{"formula": "ScPd₂Sb", "sg": "Fm3̄m, No. 225", "xc": "HSE06", "E_form [eV/atom]": -1.1}
{"formula": "C₁₀H₂₄Cu₂N₄O₈", "sg": "P1̄, No. 2", "case": "under an applied pressure of 1 GPa", "xc": "rev-vdW-DF2+U", "remark": "not the ground state", "net magnetic moment μ [μB/atom]": 0.0}
{"formula": "Sc₆ZrTa", "sg": "Pmm2, No. 25", "xc": "HSE06", "theoretical VBM–CBM gap [eV]": 0.0}
{"formula": "TiNbRh₆In₄", "sg": "Pmmm, No. 47", "xc": "r²SCAN", "density ρ [g/cm³]": 10.37, "mean nearest-neighbor separation [Å]": 2.714}
{"formula": "FrAgCu₂S₂", "sg": "C2/c, No. 15", "case": "ordered P1̄ structure", "xc": "mBEEF", "remark": "doubtful: it includes the strain energy of another functional's geometry", "E_form [eV/atom]": -0.6}
{"formula": "RbCaSbCl₆", "sg": "P312, No. 149", "xc": "PBEsol", "C33 [GPa]": 11.45, "C44 [GPa]": 6.12, "isotropic Poisson ratio (VRH)": 0.334, "v_L (polycrystal) [km s⁻¹]": 2.789, "aggregate shear-wave velocity V_S [km s⁻¹]": 1.392, "Debye temperature from elastic wave velocities [K]": 144.5}
{"formula": "RhNiSi₃Ge", "sg": "Pm, No. 6", "xc": "optPBE-vdW", "remark": "doubtful: the average over energy may be far from the value at the Fermi level itself, and can even change the other way", "electronic DOS in a window of about ±0.4 eV centered on the Fermi energy [states/eV per atom]": 0.263}
{"formula": "Zr₂Pd₂InP", "sg": "I4̄2d, No. 122", "case": "biaxial ε_∥ = +2.25%, (100) plane", "xc": "r²SCAN", "theoretical VBM–CBM gap [eV]": 0.4}
{"formula": "Rh₃Pt₄", "sg": "Immm, No. 71", "case": "-2.4% [001] uniaxial strain", "xc": "r²SCAN", "volume per atom [Å^3/atom]": 15}
{"formula": "Mg₂ScAu₂Ga₂", "sg": "R3̄m, No. 166", "xc": "PET-OMat-S (machine-learned potential)", "C44 [GPa]": 35.55, "isotropic Poisson ratio (VRH)": 0.289, "v_L (polycrystal) [km s⁻¹]": 4.053, "aggregate shear-wave velocity V_S [km s⁻¹]": 2.208, "Debye temperature from elastic wave velocities [K]": 274.6}
{"formula": "Fe₃NiSi₄", "sg": "R3, No. 146", "case": "under an applied pressure of 5 GPa", "xc": "PBEsol", "net magnetic moment μ [μB/atom]": 0.2}
{"formula": "HfZr₂Pt₄Bi₄", "sg": "I4̄2m, No. 121", "case": "[100], [001] shear strain component = +1.12%", "xc": "r²SCAN", "energy difference ΔE with respect to the unstrained lattice [meV atom⁻¹]": 0.449, "tangential stress [GPa]": 0.522}
{"formula": "BaAl₂ZrO₆", "sg": "P4/mmm, No. 123", "xc": "r²SCAN", "density ρ [g/cm³]": 6.008, "mean nearest-neighbor separation [Å]": 1.998, "a [Å]": 3.744, "c-axis lattice parameter [Å]": 7.462, "mean bond length between the Zr site and its 12 nearest neighbours [Å]": 2.519}
{"formula": "HfNb₂P", "sg": "Cmcm, No. 63", "case": "under an applied pressure of 10 GPa", "xc": "PBEsol", "volume per atom [Å^3/atom]": 16}
{"formula": "In₂SSe₂", "sg": "P3̄m1, No. 164", "xc": "r²SCAN+D3(BJ)", "theoretical VBM–CBM gap [eV]": 0.5}
{"formula": "SnReF6", "sg": "R-3", "xc": "SevenNet-l3i5 (machine-learned potential)", "C44 [GPa]": 11.05, "isotropic Poisson ratio (VRH)": 0.239, "v_L (polycrystal) [km s⁻¹]": 1.579, "aggregate shear-wave velocity V_S [km s⁻¹]": 0.925, "Debye temperature from elastic wave velocities [K]": 117.0}
{"formula": "InBi", "sg": "P6̄m2, No. 187", "case": "-1% [0001] uniaxial strain", "xc": "HSE06", "theoretical VBM–CBM gap [eV]": 0.0}
{"formula": "SrSbS4", "sg": "P-1", "case": "-1.5% biaxial strain in the (001) plane", "xc": "r²SCAN", "m_e* [m_e]": 0.59}
{"formula": "SnSTe", "sg": "F4̄3m, No. 216", "case": "lattice fixed to that of ReSTe", "xc": "r²SCAN", "mean nearest-neighbor separation [Å]": 2.600, "mean bond length between the Sn site and its 3 nearest neighbours [Å]": 2.518}
{"formula": "HfMnRhGe", "sg": "F4̄3m, No. 216", "xc": "BEEF-vdW", "incompressibility [GPa]": 186}
{"formula": "Fe₂Ir", "sg": "Cmcm, No. 63", "xc": "PBEsol", "remark": "not the ground state", "net magnetic moment μ [μB/atom]": 0.0}
{"formula": "Zr₂PdMn₃Al₂", "sg": "P3m1, No. 156", "case": "+1.6% biaxial strain in (101̄0), no Poisson relaxation", "xc": "HSE06", "net magnetic moment μ [μB/atom]": 1.3}
{"formula": "LaY2O4", "sg": "Cmcm", "case": "-1.5% biaxial strain in the (001) plane", "xc": "HSE06", "volume per atom [Å^3/atom]": 14}
{"formula": "Sc3TiN2", "sg": "P63/mmc", "case": "at 6 GPa", "xc": "PBEsol+DMFT", "largest lasting magnetic moment of any d shell in the paramagnetic regime [μ_B]": 0.435, "largest instantaneous d-shell moment m_inst [μ_B]": 1.709, "effective mass enhancement": 1.268}
{"formula": "Fe₅CoNi₂", "sg": "I4/mmm, No. 139", "case": "biaxial ε_∥ = -1%, (001) plane", "xc": "r²SCAN", "electronic DOS in a window of about ±0.2 eV centered on the Fermi energy [states/eV per atom]": 0.525, "spin polarization near the Fermi level [%]": -51.19, "largest atomic spin magnetic moment [μ_B]": 2.817}
{"formula": "Nb₂CoNiSi₂", "sg": "R3̄m, No. 166", "xc": "PET-OMat-S (machine-learned potential)", "volume per atom [Å^3/atom]": 16}
{"formula": "Pb₄Hg₂Se₅Te", "sg": "P3̄m1, No. 164", "xc": "r²SCAN", "volume per atom [Å^3/atom]": 28}
{"formula": "Hf₃Zr₃Ge₂Si", "sg": "P6̄2m, No. 189", "xc": "LDA", "theoretical VBM–CBM gap [eV]": 0.0}
{"formula": "TiBi", "sg": "P2₁3, No. 198", "case": "lattice fixed to that of ZrBi", "xc": "vdW-DF-cx", "theoretical VBM–CBM gap [eV]": 0.0}
{"formula": "C6H16Cu2N2O12", "sg": "P-1", "case": "at 0.5 GPa", "xc": "rVV10", "remark": "without LO-TO splitting", "top zone-centre optical mode [cm-1]": 3397}
{"formula": "Fe5CoNi6", "sg": "Cmmm", "xc": "PBEsol", "electronic DOS in a window of about ±0.4 eV centered on the Fermi energy [states/eV per atom]": 0.816, "spin polarization near the Fermi level [%]": -40.34, "largest atomic spin magnetic moment [μ_B]": 2.650}
{"formula": "CrIBr₂", "sg": "C2, No. 5", "case": "(001)-layered antiferromagnetic order", "xc": "rVV10", "volume per atom [Å^3/atom]": 30}